compound & system & functional & atomic spin population (Voronoi partitioning) [electrons] \\
\hline
m-hafnium oxide & substitutional B on the Hf site, charge 0, spin 1/2, about C1 symmetry, nucleus: Hf with 7 O at 2.03 to 2.20 Å, 2.18 Å from the atom with the most spin & DD-PBE0 on HSE06 geometries & -0.013 \\